{"formula": "fluorcaphite (SrCa₄(PO₄)₃F)", "case": "absolute temperature 300 K", "xc": "r2SCAN", "force from third-order IFCs as % of that from second-order IFCs at classical thermal displacements": 13, "% of heat-carrying phonon scattering from 4ph processes": 21, "wave-like tunneling share of κ_L in percent": 43}
{"formula": "ScAl₇N₈", "sg": "Cm", "case": "absolute temperature 600 K", "xc": "r2SCAN", "force from third-order IFCs as % of that from second-order IFCs at classical thermal displacements": 17, "% of heat-carrying phonon scattering from 4ph processes": 5}
{"formula": "SrRuTeO6", "sg": "P312", "case": "at 600 K", "xc": "r2SCAN", "force from third-order IFCs as % of that from second-order IFCs at classical thermal displacements": 22, "% of heat-carrying phonon scattering from 4ph processes": 7, "wave-like tunneling share of κ_L in percent": 17}
{"formula": "InCr2VO6", "sg": "R3", "case": "at 300 K", "xc": "r2SCAN+U", "force from third-order IFCs as % of that from second-order IFCs at classical thermal displacements": 15, "% of heat-carrying phonon scattering from 4ph processes": 2, "wave-like tunneling share of κ_L in percent": 2}
{"formula": "CaCN2", "sg": "R-3m", "case": "at 600 K", "xc": "r2SCAN", "force from third-order IFCs as % of that from second-order IFCs at classical thermal displacements": 23, "% of heat-carrying phonon scattering from 4ph processes": 53, "wave-like tunneling share of κ_L in percent": 6}
{"formula": "LiCaAs", "sg": "Pnma", "case": "at 300 K", "xc": "r2SCAN", "force from third-order IFCs as % of that from second-order IFCs at classical thermal displacements": 17, "% of heat-carrying phonon scattering from 4ph processes": 10, "wave-like tunneling share of κ_L in percent": 3}
{"formula": "TbNbO4", "sg": "C2/c", "case": "at 600 K", "xc": "r2SCAN", "force from third-order IFCs as % of that from second-order IFCs at classical thermal displacements": 20, "% of heat-carrying phonon scattering from 4ph processes": 14, "wave-like tunneling share of κ_L in percent": 23}
{"formula": "Zn₂GeSiAs₄", "sg": "I4̄2m", "case": "absolute temperature 300 K", "xc": "r2SCAN", "force from third-order IFCs as % of that from second-order IFCs at classical thermal displacements": 17, "% of heat-carrying phonon scattering from 4ph processes": 10, "wave-like tunneling share of κ_L in percent": 1}